Simulation summary

Pt4MoHfSi6 in Pm
functional: HSE06
density of states within about 0.4 eV of the Fermi energy: 0.219 states/eV per atom

MoRh2Zn in P4/mmm, (110) surface, 5.9 Å film
functional: LDA
density of states within about 0.2 eV of the Fermi energy: 1.093 states/eV per atom

Co2Fe in R3m
functional: PBEsol
density of states within about 0.4 eV of the Fermi energy: 1.121 states/eV per atom
spin polarization P close to the Fermi level: -44.28 %
maximum spin magnetic moment on a single atom: 2.744 μ_B

Ge3N4, (0001) film, about 8 Å thick, with P for the outermost N
functional: LDA
VBM depth below vacuum: 5.84 eV

Y2PtGa2 in C2/m, (010) surface, 8.5 Å film
functional: r²SCAN
remark: doubtful: the cells may differ in a second way, such as a distortion that only some of them made, so their differences needn't come from the stated change
extent of the slab's atomic coordinates along the surface normal: 6.860 angstrom
minimum distance between any two atoms: 2.448 angstrom

Ni5Pd4Fe4 in I4/m, (100)-oriented surface, t_film = 4.7 Å
functional: EAM (force field)
specific surface energy: 1.79 J/m^2

CuZr8 in I4/mmm, (100)-oriented surface, t_film = 14.2 Å
functional: HSE06
density of states within about 0.2 eV of the Fermi energy: 0.836 states/eV per atom

NiRu4 in Immm
functional: optB86b-vdW
density of states within about 0.2 eV of the Fermi energy: 0.976 states/eV per atom